With r2SCAN+rVV10, we obtain for Sr(OH)Cl·H2O (space group Cm) a V/N of 14.3 Å³ per atom.
Calculations on LiEuO2 (space group Pnma) with r²SCAN yield a crystallographic density Dx of 6.04 g/cm³, a formation energy with respect to competing phases of 15 meV atom⁻¹ and a cohesive energy Ec of 5.05 eV atom⁻¹.
Calculations on CaPbTeO6 (space group P312) with r²SCAN yield a net spin moment of 0.00 μB per atom.
Calculations on Ti3Tc3Ge2Si (space group P-62m) with r²SCAN yield a net spin moment of 0.00 μB per atom.
With GGA-PBE, we obtain for OsIr (space group Pmma) a rigidity modulus of 183 GPa and a Young's modulus of 473 GPa.
With r²SCAN, we obtain for CsYCd2Te4 (space group P3m1) a net spin moment of 0.00 μB per atom.
Calculations on Ra2MnSiO6 (space group P21) with r2SCAN+U yield a net spin moment of 0.00 μB per atom.
Calculations on TiSBr (space group Pmmn) with r2SCAN+rVV10 yield a V/N of 21.6 Å³ per atom.
With GGA-PBE, we obtain for CuAuF5 (space group P-1) a ΔEf of -1.25 eV atom⁻¹.
With r²SCAN, we obtain for Sr4Cu3GaO8 (space group I4/mmm) a max. AM spin splitting of 0.15 eV, an average altermagnetic spin splitting of 0.031 eV and an energy of the lowest non-altermagnetic order relative to the lowest altermagnetic order of 6.3 meV per magnetic atom.
Calculations on Ba2PI (space group R-3m) with HSE06 yield a calculated band gap of 1.91 eV.
With r²SCAN, we obtain for GdRuC2 (space group Cmcm) a crystallographic density Dx of 8.89 g/cm³, a formation energy with respect to competing phases of 32 meV atom⁻¹, a cohesive energy Ec of 6.66 eV atom⁻¹ and a DOS(EF) of 0.47 per eV per atom.